DFT results

| formula | space group | case | functional | remark | result |
|---|---|---|---|---|---|
| ordered Sr₀.₇₅Ca₀.₂₅O | Cmmm | - | DFT-r2SCAN | - | lowest ω_opt(Γ) (< 0 if imaginary) 110.0 cm⁻¹ |
| BaS2 | Immm | +3.6% biaxial strain in the (010) plane, other dimensions held | MACE-MPA-0+D3(BJ) (machine-learned potential) | - | lowest ω_opt(Γ) (< 0 if imaginary) 50.35 cm⁻¹ |
| L21 AlCo₂Ti | - | +2.4% isotropic strain within the (001) plane | DFT-r2SCAN | - | ρ_calc 6.375 g/cm^3; mean nearest-neighbour (NN) spacing 2.537 Å; minimum distance from Co to its nearest neighbors 2.537 Å; maximum distance from Co to its first-shell neighbors 2.537 Å; strain along the (001) plane normal -1.819 % |
| Na2LiAg3C6 | R32 | +0.75% uniaxial strain along [11-20] | DFT-r2SCAN | without LO-TO splitting | highest phonon wavenumber at q = 0 (without LO–TO splitting) 2011 cm⁻¹ |